{"formula": "Ta2Be3Al", "sg": "P63/mmc", "xc": "DFT (r2SCAN)", "EFG Vzz (Ta) [×10²¹ V/m²]": -2.89, "asymmetry parameter of the electric field gradient at Ta": 0.00, "Ta quadrupolar coupling constant CQ (absolute value) [MHz]": 221, "highest nuclear quadrupole resonance frequency of tantalum [MHz]": 47.4, "EFG Vzz (Be) [×10²¹ V/m²]": 0.26, "asymmetry parameter of the electric field gradient at Be": 0.26}